Formula	System	Method	Remark	Result
hydroxylated α-cristobalite SiO₂(101) (single silanols, 4.9 OH/nm²)	reaction O-W(NtBu)2(NMe2)* + H2O2 → O-W(NtBu)2(OOH)* + HNMe2 (co-reactant's ligand exchange; following O-H* + W(NtBu)2(NMe2)2 → O-W(NtBu)2(NMe2)* + HNMe2; the grafted W is bonded to one O of the surface), 1.63 nm² supercell	r²SCAN+rVV10	not checked against measurements	adsorption energy prior to reaction (negative values indicate binding) -0.80 eV; net energy change from isolated reactants to isolated products -0.09 eV; E(separated products) − E(separated reactants) at the best site found -0.26 eV; energy of reaction with all products still adsorbed, relative to the isolated reactants -1.10 eV; gaseous product desorption energy 1.01 eV
hydrogen-covered silicon (111) surface	reaction GaCH3(g) + H* → GaH(CH3)* (insertion in a surface bond) at a surface Si atom, 1.15 nm² surface cell	HSE06-D3(BJ)//r²SCAN+rVV10	not checked against measurements	adsorption energy prior to reaction, negative for binding -0.46 eV; E(product) − E(separated reactants) -1.36 eV
Ge(111), with one F on each top Ge atom	etch step (*Ge)2GeF2 + Cl2(g) → (*Ge)GeClF2 + *GeCl (Cl2 breaking the Ge-Ge back bond; once the site has reacted with 1 F2), 1.25 nm² cell	r²SCAN+rVV10	not checked against measurements; an adsorbed atom starts beneath the surface	pre-reaction adsorption energy, negative for a bound state -0.26 eV; best-site reaction energy, ΔE_r, with the separated reactants as the zero of energy -1.87 eV